DFT results

Calculations on Na3FeAs2 (Ibam) with DFT-r2SCAN yield a bulk elastic modulus of 29 GPa.
With r²SCAN+rVV10, we obtain for Sn2NbTe6 (Pm) an enthalpy of formation of -0.30 eV atom⁻¹.